r2SCAN meta-GGA gives Ca6 Sn1 Tl5 (Cmmm, no. 65) a dNN(Ca–Tl) of 3.29 Å and a dNN(Ca–Sn) of 3.32 Å.

r²SCAN+rVV10 predicts that C6 I17 Pr12 (C2/c, no. 15) has a distance between nearest carbon atoms of 1.38 Å, a dNN(Pr–C) of 2.33 Å and a dNN(Pr–I) of 3.05 Å.